With DFT-PBEsol, we obtain for a Σ25 (710)/[001] symmetric tilt boundary in fcc copper (remark: not checked against measurements; a lower structure may exist; may depend on the cell's size) a work of separation of 3.00 J/m².
With DFT-r2SCAN, we obtain for the Σ51 (117)[1-10] symmetric tilt grain boundary in bcc W (remark: not checked against measurements) a work of separation of 5.68 J/m².
Calculations on the Σ19 (331)[1-10] symmetric tilt grain boundary in fcc Al with DFT-r2SCAN (remark: not checked against measurements) yield a work of separation of 1.60 J/m².
Calculations on the fcc Rh(111) junction with an N areal density of 3.6 × 10¹⁸ m⁻² between the two Rh leads (listed from the bottom up, close-packed rows parallel, the two leads aligned) with DFT-r2SCAN (remark: this method missed its lab check; an idealized interface; it has moments that may be an artifact) yield a work of separation (at the weakest cut) of 3.25 J/m².
With DFT-HSE06, we obtain for the Σ3 (55-1)/(117)[1-10] asymmetric tilt grain boundary in rock-salt MgO (remark: not checked against measurements) a work of separation of 1.79 J/m².
With DFT-HSE06, we obtain for the Σ43 (761)[-111] symmetric tilt grain boundary in diamond-cubic Si (remark: not checked against measurements; may depend on the cell's size) a work of separation of 2.88 J/m².
With DFT-r2SCAN, we obtain for the (426̄1) twin interface in MoP (WC type) (remark: not checked against measurements) a work of separation of 3.20 J/m².
Calculations on the (20-21)[1-210] symmetric tilt grain boundary in hcp Zr with DFT-PBEsol (remark: not checked against measurements) yield a work of separation of 3.33 J/m².